Calculated properties

compound & symmetry & functional & result \\
\hline
Al15 La3 O37 Ti5 & Cc & HISS & theoretical direct band gap 3.937 eV \\
Cd1 Mg1 Te3 Zn1 & P63mc & HSE06 & theoretical direct band gap 1.886 eV; reciprocal of the direction-averaged inverse hole effective mass 0.340 m₀ \\
Pb1 S3 Te1 Zn3 & R3m & PBEsol+D3 & theoretical direct band gap 1.148 eV \\
C1 Se8 Si3 & C2 & PBEsol & theoretical direct band gap 1.573 eV \\